Computed values

amorphous HfAl2O5 with one added Rh atom, Fermi energy at midgap by HSE06 on r2SCAN geometries (remark: not checked against measurements; a learned potential made the glass) -> lowest-energy charge state 1 e
one Ni adatom at the triangular-microfaceted B step of the Zr(0001) surface by transition-state theory on PBEsol (remark: the same calculation in r2SCAN+rVV10 missed its lab check on barriers; the adatom is metastable, as it's lower once it enters or rearranges the surface) -> step-down hop rate per path at 25 °C 4.9e-11 s⁻¹, step-down hop rate per path at 100 °C 1.9e-06 s⁻¹, step-down hop rate per path at 250 °C 0.32 s⁻¹, step-down hop rate per path at 400 °C 250 s⁻¹
encounter complex in the gas-phase protolytic reaction of Ti(NH2)3Br with NH3 yielding Ti(NH2)4 and HBr, spin-zero state by ωB97X-D3(BJ) -> r_Ti–Br (bond cleaved in the reaction) 2.46 Å, Ti-Br Mayer bond order (bond broken by the reaction) 0.83, r_H–N (bond cleaved in the reaction) 1.02 Å, H-N Mayer bond order (bond broken by the reaction) 0.97, r(Ti–N) for the bond made in the reaction 2.34 Å, bond order (Mayer) of the Ti–N bond formed on going from reactants to products 0.30
NH2/NH-terminated β-Si3N4(0001) (6.0 NH2/nm², 6.0 NH/nm²), etch step (*N)TiF3 + HCl(g) → *NH + TiClF3(g) (HCl breaking the last Ti-N back bond; once the site has reacted with 2 HF; Ti in place of the reacting Si atom; the site also has a dative bond to *NH; the site also has a dative bond to *NH2), 1.50 nm² surface cell by HSE06-D3(BJ)//r2SCAN+rVV10 (remark: the reference surface relaxed to a lower form) -> calculated E_gap (thin slab, incl. surface states, before reaction) 3.70 eV, highest occupied orbital energy of the initial slab on the absolute vacuum scale -5.42 eV, LUMO level of the slab before the etch step (E_vac = 0) -1.73 eV, calculated band gap of the thin slab at the transition state, including surface states 2.29 eV, calculated thin-slab E_gap incl. surface states after reaction and desorption of any volatile product 4.14 eV, highest occupied energy level of the slab relative to vacuum after the reaction step and removal of any gaseous product -4.87 eV
gas-phase dissociative ionization e⁻ + Se(NH2)(OtBu) → Se(OtBu) + NH2⁺ + 2 e⁻ by ωB97M-V//ωB97X-D3(BJ) (remark: not checked against measurements) -> thermochemical onset at 0 K 13.65 eV
Re_4/TiC(100) (clean surface), before reaction with the surface by r2SCAN+rVV10 (remark: this method missed its lab check) -> energy of the non-flat (heaped or upright) geometry referenced to the flat-lying geometry 3.11 eV
a-GaZnO (Ga:Zn = 5:1), Ga atom (bonded to 5 O at 1.85 to 2.07 Å) (the higher in coupling of 2 such), quenched structure 6, no defects by r2SCAN with semicore states (remark: such values missed their lab check; a learned potential made the glass; the sign means little, as η is near 1) -> ⁷¹Ga C_Q 8.0 MHz
gas-phase abstraction pathway from Ga(C2H5)3 + CH3 to Ga(CH3CH)(C2H5)2 + CH4 by transition-state theory with Eckart tunneling on ωB97M-V//ωB97X-D3(BJ) -> log10(k_∞/cm³ molecule⁻¹ s⁻¹) at 100 °C -17.5, log10(k_∞/cm³ molecule⁻¹ s⁻¹) at 200 °C -16.5, log10(k_∞/cm³ molecule⁻¹ s⁻¹) at 300 °C -15.8, log10(k_∞/cm³ molecule⁻¹ s⁻¹) at 400 °C -15.3
bare tetragonal SrTiO3(001), TiO2-ended, ordered monolayer of the thiol C10H5F17S (R-SH → RS* + H*, R = 1H,1H,2H,2H-perfluorodecyl, H* on a surface anion), 2.2 molecules per nm², 2 per cell by optB88-vdW on rev-vdW-DF2 geometries (remark: not checked against measurements) -> ΔE_rxn per molecule (vs uncoated surface + gas, negative if favourable) -2.27 eV
Mg on W sites at the (211) twin boundary in C11b WSi2, solute on the W site 1.6 Å away from the interface plane, boundary area of 0.85 nm² per solute atom by DFT-r2SCAN (remark: not checked against measurements) -> impurity segregation energy with respect to a substitutional lattice site in bulk WSi2 (negative if bound) -1.13 eV
As substituting for Si at the Σ9 (221)[1-10] symmetric tilt grain boundary in diamond-cubic Si, most stable site, charge +1, one solute atom per 1.33 nm² by DFT-r2SCAN (remark: no finite-size charge correction) -> shortest As-Si distance from the solute 2.37 Å, net atomic charge of the As solute (Bader) -1.29 e, site volume of the As solute from Voronoi tessellation 20.5 Å^3
BH3 adsorbed at Ru(10-15) with 2.4 nm⁻² of pre-adsorbed Me-amd, 1.69 nm² cell, Me-amd: N,N'-dimethylacetamidinate by RPBE//rev-vdW-DF2 (remark: the same calculation in rev-vdW-DF2 missed its lab check on clean surfaces; the clean surface's cell may differ in width) -> change in adsorption energy relative to the clean surface (positive = weaker binding) 0.36 eV
hydroxylated (-111) surface of monoclinic ZrO2 with 4.5 bridging OH groups per nm², Co atom (bonded to 5 C and Co; one of 2 alike) of intact adsorbed dicobalt hexacarbonyl tert-butylacetylene, areal coverage of 0.75 per square nanometer by r2SCAN ΔSCF on r2SCAN+rVV10 geometries (remark: not checked against measurements; at best metastable, as a reacted form is lower; less sure for a transition metal in a compound) -> initial-state part of the Co 2p3/2 shift (relative to Co bonded to 5 C and Co in gaseous CCTBA) 0.15 eV
SnO2 (amorphous), reaction Sn-O + HBr → Sn-Br + H-O of one molecule with one Sn-O bond, lowest value found among bonds of this type by r2SCAN on r2SCAN+rVV10 geometries (remark: the same calculation in r2SCAN+rVV10 missed its lab check on reaction energies; a learned potential made the glass; the search is unsure in glasses with a metal; includes a lasting rearrangement of the glass) -> ΔE_r with respect to the isolated gas molecule and the empty glass host (exothermic if < 0) 0.43 eV
reaction Ir(hfac)(CO)2* + H* → Ir(CO)2* + Hhfac* on Ir(211) precovered with 5.5 H per nm², 1.82 nm² cell, Hhfac: hexafluoroacetylacetone (enol), hfac: hexafluoroacetylacetonate by harmonic transition-state theory on RPBE//rev-vdW-DF2 (remark: may be too fast, as any rise to the separated fragments isn't counted) -> log10(k_f/s⁻¹) at 200 °C, per site at unit coverages 5.4, log10(k_f/s⁻¹) at 300 °C, per site at unit coverages 6.7, log10(k_f/s⁻¹) at 400 °C, per site at unit coverages 7.7
amorphous SiO2 with 2.1 OSiMe3 and 2.1 OH per nm², O atom (in C5H10O2; bonded to C, and to Si of the surface) of reacted tBuCOOH (turned into C6H13O2 (with CH3 from the slab, on Si)), coverage 0.69 per nm² by HSE06 ΔSCF on r2SCAN+rVV10 geometries (remark: its lab check passed, but had no case like this; one small patch, and a learned potential made the glass; the surface is metastable, as it has a lower form; other products may be lower) -> O 1s binding energy (referenced to the vacuum level of the adsorbate-free surface, calibrated to one measured line) 536.32 eV, O 1s binding energy shift relative to the substrate peak -1.22 eV